DFT results

PtTe2 (P-3m1), Br(Te) center, 1 of 18 replaced
functional: r²SCAN
density of states within about 0.4 eV of the Fermi energy: 0.386 states/eV per atom

Ga2AlP2As (010) surface (Cm), 5.9 Å slab
functional: PBE0@PBE
calculated energy gap: 1.70 eV